DFT results

## Mg3Zr2NbN6 (C2/m)
DFT-r2SCAN results
interband imaginary permittivity ε″ at 3 eV: 9.3
interband imaginary permittivity ε″ at 5 eV: 4.3

## Pd4Au3Al2 (C2/m)
DFT-r2SCAN results
interband imaginary permittivity ε″ at 3 eV: 8.5
interband imaginary permittivity ε″ at 5 eV: 5.4

## Au4AgY5 (P4/mmm, No. 123)
DFT-r2SCAN results
interband imaginary permittivity ε″ at 3 eV: 6.2
interband imaginary permittivity ε″ at 5 eV: 6.5

## SnPd14Y (P4/mmm, No. 123)
DFT-r2SCAN results
interband imaginary permittivity ε″ at 3 eV: 10
interband imaginary permittivity ε″ at 5 eV: 6.5

## Al2IrCa (Pnma, No. 62)
DFT-r2SCAN results
interband imaginary permittivity ε″ at 3 eV: 11
interband imaginary permittivity ε″ at 5 eV: 6.8

## CdCoY2C (P4/mmm, No. 123)
DFT-r2SCAN results
interband imaginary permittivity ε″ at 3 eV: 11
interband imaginary permittivity ε″ at 5 eV: 4.7

## Sn4PtY (Cmcm, No. 63)
DFT-r2SCAN results
interband imaginary permittivity ε″ at 3 eV: 16
interband imaginary permittivity ε″ at 5 eV: 6.7

## Al2Au2Ni3 (R-3m, No. 166)
DFT-r2SCAN results
interband imaginary permittivity ε″ at 3 eV: 11
interband imaginary permittivity ε″ at 5 eV: 6.6

## ZnCuIrMg3Y3 (P-6, No. 174)
DFT-r2SCAN results
interband imaginary permittivity ε″ at 3 eV: 9.1
interband imaginary permittivity ε″ at 5 eV: 5.1

## Sr2Ge3 (Cmcm, No. 63)
DFT-r2SCAN results
interband imaginary permittivity ε″ at 0.5 eV: 19
interband imaginary permittivity ε″ at 0.75 eV: 20
interband imaginary permittivity ε″ at 1 eV: 19
interband imaginary permittivity ε″ at 1.25 eV: 19
interband imaginary permittivity ε″ at 1.5 eV: 18
interband imaginary permittivity ε″ at 2 eV: 11

## BaSrAuZn (Amm2)
DFT-r2SCAN results
interband imaginary permittivity ε″ at 0.5 eV: 63
interband imaginary permittivity ε″ at 0.75 eV: 50
interband imaginary permittivity ε″ at 1 eV: 33
interband imaginary permittivity ε″ at 1.25 eV: 22
interband imaginary permittivity ε″ at 1.5 eV: 15
interband imaginary permittivity ε″ at 2 eV: 8.0

## Al8Hf3Sc (P3m1, No. 156)
DFT-r2SCAN results
interband imaginary permittivity ε″ at 3 eV: 21
interband imaginary permittivity ε″ at 5 eV: 10

## Au3GeSb2 (I4/mmm, No. 139)
DFT-r2SCAN results
interband imaginary permittivity ε″ at 0.5 eV: 78
interband imaginary permittivity ε″ at 0.75 eV: 115
interband imaginary permittivity ε″ at 1 eV: 57
interband imaginary permittivity ε″ at 1.25 eV: 36
interband imaginary permittivity ε″ at 1.5 eV: 29
interband imaginary permittivity ε″ at 2 eV: 20

## ZnHf2As (P21/m, No. 11)
DFT-r2SCAN results
interband imaginary permittivity ε″ at 3 eV: 15
interband imaginary permittivity ε″ at 5 eV: 11

## CoMnN2 (I-42d)
DFT-r2SCAN results
interband imaginary permittivity ε″ at 3 eV: 12
interband imaginary permittivity ε″ at 5 eV: 5.7

## Au3AgLa2 (Imm2, No. 44)
DFT-r2SCAN results
interband imaginary permittivity ε″ at 0.5 eV: 86
interband imaginary permittivity ε″ at 0.75 eV: 43
interband imaginary permittivity ε″ at 1 eV: 30
interband imaginary permittivity ε″ at 1.25 eV: 22
interband imaginary permittivity ε″ at 1.5 eV: 15
interband imaginary permittivity ε″ at 2 eV: 12